Nb8V2Mo intermetallic (space group C2/m) | DFT-HSE06 | theoretical bandgap energy: 0.0 eV
Si35C33O2 (space group P3), far pair | DFT-HSE06 (remark: doubtful: it includes the strain energy of another functional's geometry) | pair association energy (negative favors association): 0.770 eV
SiC (space group P42/mnm) | HSE12 | theoretical bandgap energy: 3.3 eV [experimental value: SiC (4H, P63mc): band gap 3.2 eV (298 K)]
ordered HgTe0.5S0.5 (space group P1) | r2SCANh (remark: doubtful: it includes the strain energy of another functional's geometry) | energy of mixing ΔE_mix (reference states: HgTe and HgS, both in space group P3221): 33.40 meV/atom